First-principles data

N_i diffusion in TiSi2 (Fddd, #70) (rate-limiting transition state for 3D diffusion, N with 2 Si and 2 Ti neighbors) was studied in DFT (r2SCAN), where its shortest N-Si distance equals 1.71 Å, its shortest N-Ti distance equals 1.85 Å, its distance of N from the nearest ideal Si site equals 1.16 Å and its length of N's hop equals 1.30 Å.
N bound to the Si vacancy in RhSi (Pnma, #62) (2 Si and 3 Rh around the nitrogen atom) was studied in DFT (r2SCAN), where its shortest N-Si distance equals 1.86 Å, its shortest N-Rh distance equals 2.24 Å and its distance of N from the nearest ideal Si site (a vacated one) equals 0.89 Å.
interstitial N at the (111) twin boundary in MnP-type NiSi (0.88 solute atoms per nm²) was studied in DFT (r2SCAN), where its shortest N-Si distance equals 1.82 Å, its shortest N-Ni distance equals 2.01 Å and its expansion normal to the boundary, relative to the clean one equals 0.02 Å.